DFT results

r2SCAN on HSE06 geometries predicts that titanium incorporated on the hafnium sublattice in baddeleyite-type HfO2 (charge -1, spin 1/2, about C1 symmetry) has a net spin on all the Hf atoms of 0.03 electrons, a net spin on all the O atoms of 0.08 electrons and a net spin on all the Ti atoms of 0.88 electrons.